{"compound": "ZrGe2SiO8", "space_group": "C2", "system": "-1.5% biaxial strain in the (001) plane", "method": "DFT (PBEsol)", "volume [Å³ per atom]": 16.4}
{"compound": "cesium aluminate", "space_group": "Fd-3m, no. 227", "method": "DFT (PBEsol)", "lowest optical phonon at the zone centre (negative if imaginary) [cm⁻¹]": -47.28, "mean electronic relative permittivity": 3.310, "long-wavelength refractive index (mean over directions)": 1.819, "birefringence (extraordinary less ordinary index)": 0.000}
{"compound": "Ga3P2As", "space_group": "Imm2, no. 44", "system": "+1.2% uniaxial deformation along [001]", "method": "HSE06@PBE", "theoretical band gap [eV]": 1.77}
{"compound": "VO2", "space_group": "I41/amd", "method": "SCAN", "density of states within about 0.4 eV of the Fermi level [states/eV per atom]": 0.545, "spin polarisation near the Fermi level [%]": 99.92, "largest spin moment on one atom [μB]": 1.121}
{"compound": "Zr2P2S", "space_group": "P6_3/mmc, no. 194", "method": "BLYP", "density of states at the Fermi level [states/eV per atom]": 0.052}
{"compound": "A15 Zr3Hg", "method": "DFT (PBEsol)", "density of states within about 0.2 eV of the Fermi level [states/eV per atom]": 0.735}
{"compound": "Mo4S5SeTe2", "space_group": "P3m1, no. 156", "system": "at 2 GPa", "method": "r2SCAN+D3(BJ)", "volume [Å³ per atom]": 19.1}
{"compound": "Mn2Pt3Ni3", "space_group": "P4mm, no. 99", "method": "DFT-LDA", "remark": "doubtful: it includes the strain energy of another functional's geometry", "formation energy [eV per atom]": -0.10}
{"compound": "NbTiMo2", "space_group": "Fm-3m, no. 225", "method": "DFT (PBEsol)", "bulk modulus [GPa]": 210}
{"compound": "KLiTaNbO6", "space_group": "R3, no. 146", "method": "DFT (PBE)", "volume [Å³ per atom]": 13.0}
{"compound": "η2-AlCu", "space_group": "C2/m", "system": "-1.2% biaxial strain in the (001) plane", "method": "DFT-LDA", "lattice constant a [Å]": 11.70, "lattice constant b [Å]": 3.975, "lattice constant c [Å]": 6.805, "density [g/cm³]": 5.750, "mean distance to the nearest neighbour [Å]": 2.410, "shortest distance from Al to its first shell of neighbours [Å]": 2.345, "measured": "unstrained AlCu (η, C2/m): density 5.31 g/cm³"}
{"compound": "ordered Mo0.5W0.5Te2", "system": "2D form", "method": "optB88-vdW", "remark": "without LO-TO splitting", "highest zone-center phonon frequency [cm⁻¹]": 272}
{"compound": "ordered W0.5Mo0.5O3", "system": "2D form, in-plane strain: +1.6%, biaxial", "method": "HSE06 hybrid DFT", "remark": "doubtful", "electron affinity [eV]": 8.61}
{"compound": "3R-NbS2", "space_group": "R3m", "method": "GFN1-xTB (tight binding)", "volume [Å³ per atom]": 15.9}
{"compound": "Ga3As2N", "system": "2D form, same cell size and shape as Ga3P2N", "method": "DFT-LDA", "mean electron effective mass [electron masses]": 0.12}
{"compound": "wurtzite aluminum arsenide", "space_group": "P6_3mc, no. 186", "system": "(0001)-plane biaxial strain: -3%", "method": "GW (G0W0@LDA)", "theoretical band gap [eV]": 1.91, "measured": "unstrained AlAs (F-43m): band gap 2.2 eV (0 K)"}